Computed values

Crystal & Case & Functional & Remark & Core-level Hf 4f7/2 binding energy (from the vacuum level of the adsorbate-free surface, calibrated to one measured line) [eV] \\
\hline
aminated m-HfO2(001) surface with bridging NH2 and bridging OH coverages of 3.8 and 3.8 nm⁻², respectively & surface Hf atom (bonded to 5 O, and to O of the adsorbate; 1.4 Å below the adsorbate-free surface's top heavy atom) beside reacted W(CO)6 (turned into C6H2NO6W (with NH2 from the slab, on Hf)), coverage 0.95 per nm² & HSE06 ΔSCF on r2SCAN+rVV10 geometries & its lab check passed, but had no case like this; the surface is metastable, as it has a lower form; its calibration, in a metal, may not carry over; other products may be lower; less sure for a transition metal in a compound & 20.73 \\